{"compound": "orthorhombic strontium zirconate", "space_group": "Pnma", "method": "hybrid DFT (HSE06)", "calculated band gap Eg [eV]": 5.3}
{"compound": "YTh2", "space_group": "P6/mmm", "method": "DFT (r2SCAN)", "volumetric mass density [g/cm³]": 9.23, "energy relative to competing phases [meV/atom]": 65, "cohesive energy [eV/atom]": 5.27, "density of states at the Fermi energy [per eV per atom]": 1.10}
{"compound": "K2Lu2HfO6", "space_group": "C2/m", "method": "DFT (r2SCAN)", "bulk modulus B0 [GPa]": 81}
{"compound": "O₅PTa", "space_group": "P-4m2", "method": "DFT (r2SCAN)", "volumetric mass density [g/cm³]": 4.94, "energy relative to competing phases [meV/atom]": 180, "cohesive energy [eV/atom]": 6.28}